{"formula": "TiIrRhAl", "sg": "I-4m2", "xc": "DFT-PBEsol", "remark": "without LO-TO splitting", "maximum zone-center phonon frequency (no LO-TO splitting) [cm^-1]": 336}
{"formula": "Ta2ZrWC3", "sg": "R3m", "case": "on the lattice of Ta2NbWC3", "xc": "DFT-PBEsol", "phonon-limited in-plane resistivity ρab at room temperature [uOhm cm]": 57.83, "phonon-limited resistivity along the c axis at room temperature [uOhm cm]": 57.62, "electron-phonon coupling strength λ": 0.589, "electron MFP at room temperature [nm]": 3.275}